Computed values

At the HSE06 on r2SCAN geometries level, an O atom (bonded to 1 In, 1 Ga and 2 Zn; 2.65 Å from the defect) at interstitial H (charge -1; as H on metal; nearest metals Ga at 1.6 Å, Zn at 2.0 Å, Ga at 2.6 Å, Ga at 2.9 Å and Ga at 3.0 Å) in amorphous In-Ga-Zn oxide (In:Ga:Zn = 1:3:2) (remark: such values missed their lab check; a learned potential made the glass; usually not the lowest form at this charge) shows a ¹⁷O quadrupole coupling C_Q (eQV_zz/h) of -3.33 MHz.